Computed values

BiGa3O6 (Pbcm)
functional: r²SCAN
ρ: 7.82 g/cm3
ΔE vs. competing phases: 41 meV atom⁻¹
E_coh: 4.65 eV atom⁻¹

CaCu3GeTc3O12 (R-3)
functional: r2SCAN+U
ρ: 6.38 g/cm3

InTiO (P4/nmm)
functional: r²SCAN
max. atomic moment: 0.52 Bohr magnetons
magnetisation μ_0M: 0.00 T
absolute spin polarisation at the Fermi level: 0.00 %
ferromagnetic stabilization energy relative to the lowest competing magnetic order: -12 meV per magnetic atom

CrMn4B3 (I4/mcm)
functional: r²SCAN
atomic volume: 9.3 Å3/atom

CoTa2O7 (P-1)
functional: r2SCAN+U+rVV10
atomic volume: 11.4 Å3/atom

Sr3Cu2WO9 (P-3m1)
functional: r2SCAN+U
formation energy from the elements: -2.19 eV atom⁻¹

sodium aluminum dioxide (I-42d), (100)-oriented surface
functional: r2SCAN+rVV10
surface energy γ: 1.76 J/m²

CaNiSnN2 (P2_1/m)
functional: r²SCAN
remark: the magnetic order is undecided
max. atomic moment: 0.61 Bohr magnetons
magnetisation μ_0M: 0.06 T
absolute spin polarisation at the Fermi level: 45 %
ferromagnetic stabilization energy relative to the lowest competing magnetic order: 0.0 meV per magnetic atom

MnCoGa (P-3m1)
functional: r²SCAN
formation energy from the elements: -0.23 eV atom⁻¹

Mn3Co2Ge5 (P2_12_12_1)
functional: r²SCAN
magnetic moment: 0.00 μB per atom

Ba3P2F4 (C222)
functional: r²SCAN
magnetic moment: 0.00 μB per atom

L10 martensite Ni2FeGa
functional: r²SCAN
max. atomic moment: 3.11 Bohr magnetons
magnetisation μ_0M: 1.04 T
absolute spin polarisation at the Fermi level: 71 %
ferromagnetic stabilization energy relative to the lowest competing magnetic order: 11 meV per magnetic atom
expt.: Ni2FeGa (orthorhombic martensite): saturation moment per atom = 0.792 μB (5 K)